* Al2CoIr2NiZr2 (space group P-4m2, no. 115): r2SCAN elastic constant (C11) 294 GPa, elastic constant (C12) 115 GPa, elastic constant (C13) 160 GPa, elastic constant (C33) 249 GPa, elastic constant (C44) 85.9 GPa, elastic constant (C66) 42.7 GPa
* CuMg2Zn (space group Cmcm, no. 63): r2SCAN mean Bader charge (Mg) 1.50 e, mean Bader charge (Cu) -2.19 e, mean Bader charge (Zn) -0.81 e
* ordered Ba0.75Sr0.25Ag (space group Pmm2, no. 25): r2SCAN elastic constant (C44) 15.5 GPa, elastic constant (C55) 12.4 GPa, elastic constant (C66) 13.7 GPa
* CaCu3S3 (space group R-3, no. 148): r2SCAN elastic constant (C15) -7.5 GPa
* sodium β-alumina (space group R3m, no. 160): HSE06 calculated least direct gap 6.41 eV, calculated band gap with spin-orbit coupling 6.36 eV [measured: NaAl11O17 (β-alumina, P63/mmc): band gap = 6.0 eV]
* AlN (space group F-43m): r2SCAN shifted to the HSE06 gap refractive index at long wavelengths 2.01, electronic permittivity 4.03, refractive index at 589 nm 2.04, Abbe number 42, onset of direct absorption at 1 per μm 5.56 eV, calculated onset above band gap 1.01 eV [measured: electronic permittivity = 4.2 (zinc blende); AlN (wurtzite, P63mc): refractive index = 2.15 (300 K, infrared)]
* GeLa4NSn (space group Cmcm, no. 63): r2SCAN field gradient Vzz (Sn) -5.49 ×10²¹ V/m², field gradient's asymmetry (Sn) 0.54, field gradient Vzz (Ge) -5.52 ×10²¹ V/m², field gradient's asymmetry (Ge) 0.51, quadrupole coupling size (Ge) 26.1 MHz, highest NQR line (Ge) 4.26 MHz
* Ba2CaCrO6 (space group Fm-3m, no. 225): r2SCAN volume 13.8 Å³ per atom
* BaMg11 (space group I41/amd): r2SCAN absorption of a small sphere in water (400 to 700 nm) 9.9 μm²/μm³, absorption of a small sphere in water (700 to 1350 nm) 2.2 μm²/μm³
* RhIr (space group P4/mmm): r2SCAN reflectance (450 nm) 77 %, reflectance (550 nm) 79 %, reflectance (633 nm) 79 %, reflectance (650 nm) 79 %
* Ba3I8Rb2 (space group C2/m, no. 12): r2SCAN+rVV10 volume 55.9 Å³ per atom
* Br4CoCs2 (space group P21/m, no. 11): r2SCAN+U+rVV10 shifted to the HSE06 gap onset of direct absorption at 1 per μm 4.30 eV, calculated onset above band gap 0.06 eV, onset of direct absorption at 10 per μm 4.44 eV, direct absorption at 589 nm 0.00 per μm, efficiency of an ideal solar cell 0.5 μm thick by direct absorption 0.0 %